Simulation summary

[HSE06 on r2SCAN geometries] InGaZnO₄ with an amorphous structure, O atom (bonded to 4 Zn; 2.98 Å from the defect) at an O vacancy holding one H (charge +1; as H on metal; the missing O was bonded to 3 In and 1 Zn; nearest metals In at 2.1 Å, In at 2.3 Å, In at 2.4 Å, Zn at 2.4 Å and Zn at 3.0 Å) (remark: such values missed their lab check; a learned potential made the glass): ¹⁷O quadrupole coupling C_Q (eQV_zz/h) = 3.72 MHz